First-principles data

RbNdSnBr6 (P312); HSE (remark: 4f levels left out); calculated smallest direct band-gap energy Eg,dir 4.12 eV; calculated Eg (with SOC) 3.95 eV; calculated SOC-corrected minimum direct gap 3.95 eV
LiFe5O8 (P4332); HSE; calculated smallest direct band-gap energy Eg,dir 3.34 eV
MnSO3 (R-3); HSE; calculated smallest direct band-gap energy Eg,dir 5.51 eV
NbIrCuGa (F-43m); HSE; calculated smallest direct band-gap energy Eg,dir 1.60 eV; calculated Eg (with SOC) 0.76 eV; calculated SOC-corrected minimum direct gap 1.45 eV
K2BaBe2H8 (R-3m); HSE; calculated smallest direct band-gap energy Eg,dir 5.46 eV; calculated Eg (with SOC) 5.13 eV
Cs3SiTe3 (C2/m); r2SCAN+rVV10; calculated smallest direct band-gap energy Eg,dir 2.26 eV; calculated Eg (with SOC) 1.94 eV
ZnSnTeO6 (P-31c); HSE; calculated smallest direct band-gap energy Eg,dir 2.52 eV; calculated Eg (with SOC) 2.52 eV; calculated SOC-corrected minimum direct gap 2.52 eV
parsonsite (Pb2UO2(PO4)2); HSE; calculated smallest direct band-gap energy Eg,dir 3.60 eV; calculated Eg (with SOC) 3.44 eV; calculated SOC-corrected minimum direct gap 3.44 eV
Ac3ScP2N6 (P-3m1); HSE; calculated smallest direct band-gap energy Eg,dir 2.06 eV; calculated Eg (with SOC) 1.88 eV; calculated SOC-corrected minimum direct gap 2.05 eV
Rb3AsO3S (P2_1/m); HSE; calculated smallest direct band-gap energy Eg,dir 4.65 eV; calculated Eg (with SOC) 4.65 eV
Sr2LaAgTe4 (P2/m); HSE; calculated smallest direct band-gap energy Eg,dir 1.58 eV; calculated Eg (with SOC) 1.15 eV; calculated SOC-corrected minimum direct gap 1.33 eV
Rb2In2Sb2O (C2/m); HSE; calculated smallest direct band-gap energy Eg,dir 1.24 eV; calculated Eg (with SOC) 0.99 eV; calculated SOC-corrected minimum direct gap 1.15 eV
TlAg2AsS4 (I222); HSE; calculated smallest direct band-gap energy Eg,dir 1.89 eV; calculated Eg (with SOC) 1.63 eV; calculated SOC-corrected minimum direct gap 1.89 eV
(H3O)2HfF6 (C2/c); HSE; calculated smallest direct band-gap energy Eg,dir 9.62 eV; calculated Eg (with SOC) 9.62 eV; calculated SOC-corrected minimum direct gap 9.62 eV
CsSrTiF6 (Imma); HSE; calculated smallest direct band-gap energy Eg,dir 3.24 eV
KCuFeSe2 (I-4m2); HSE; calculated smallest direct band-gap energy Eg,dir 2.46 eV
Na3Cr2PaS6 (C2/m); HSE; calculated smallest direct band-gap energy Eg,dir 0.87 eV
K3Rh2IrO6 (C2/m); HSE; calculated smallest direct band-gap energy Eg,dir 3.17 eV; calculated Eg (with SOC) 2.72 eV; calculated SOC-corrected minimum direct gap 2.90 eV
lithium gallosilicate bromide sodalite (Li4Ga3Si3O12Br); HSE; calculated smallest direct band-gap energy Eg,dir 5.62 eV; calculated Eg (with SOC) 5.48 eV; calculated SOC-corrected minimum direct gap 5.48 eV
CeCrSbO6 (P-31c); HSE; calculated smallest direct band-gap energy Eg,dir 2.60 eV; calculated Eg (with SOC) 2.42 eV
HgInSBr (P3m1); HSE; calculated smallest direct band-gap energy Eg,dir 1.97 eV; calculated Eg (with SOC) 1.95 eV; calculated SOC-corrected minimum direct gap 1.95 eV
Sr3As2F (C2/c); r2SCAN+rVV10; calculated smallest direct band-gap energy Eg,dir 1.25 eV
C20H28N2O4 (P-1); HSE; calculated smallest direct band-gap energy Eg,dir 3.70 eV; calculated Eg (with SOC) 3.55 eV
K2MnHf2Te6 (C2/m); HSE; calculated smallest direct band-gap energy Eg,dir 1.14 eV; calculated Eg (with SOC) 0.82 eV
PdSnS4 (P2/m); HSE; calculated smallest direct band-gap energy Eg,dir 1.44 eV; calculated Eg (with SOC) 0.88 eV; calculated SOC-corrected minimum direct gap 1.44 eV
Rb2NaSc3F12 (R-3m); HSE; calculated smallest direct band-gap energy Eg,dir 8.41 eV; calculated Eg (with SOC) 8.33 eV
Ba3Te2O9 (P6_3/mmc); HSE; calculated smallest direct band-gap energy Eg,dir 4.49 eV; calculated Eg (with SOC) 4.50 eV; calculated SOC-corrected minimum direct gap 4.50 eV
K2Cu4Sc4S9 (C2/m); HSE; calculated smallest direct band-gap energy Eg,dir 1.80 eV; calculated Eg (with SOC) 1.61 eV
Rb2KPuBr6 (P21/c); HSE; calculated smallest direct band-gap energy Eg,dir 3.59 eV
Na8P2S (C2/m); r²SCAN; calculated smallest direct band-gap energy Eg,dir 0.99 eV
Tl2Ca2PuO6 (C2/m); HSE; calculated smallest direct band-gap energy Eg,dir 2.33 eV
C5H7N3O2S (P2_1/c); HSE; calculated smallest direct band-gap energy Eg,dir 4.65 eV; calculated Eg (with SOC) 4.65 eV